compound; space group; theory; remark; heat of formation [eV atom⁻¹]
ZnGeO3; Amm2, No. 38; MACE-MPA-0+D3(BJ) (machine-learned potential); -; -1.70
LaAsO3; R3m, No. 160; SevenNet-0+D3(BJ) (machine-learned potential); -; -2.41
YInI4; C2/m, No. 12; rVV10; -; -1.43
Ti3GaB4; Pmmm, No. 47; DFT-HSE06; doubtful: it includes the strain energy of another functional's geometry; -0.93
Ag2CdSnTe3Se; Cm, No. 8; PET-MAD-S 1.6 (machine-learned potential); -; -0.31
BaZnO2; Cmcm, No. 63; optB88-vdW; -; -2.43
Cd4MgSeTe4; I-4m2, No. 119; DFT (LDA); -; -0.48
CaBiAsO6; P312; r²SCAN+D3(BJ); -; -1.72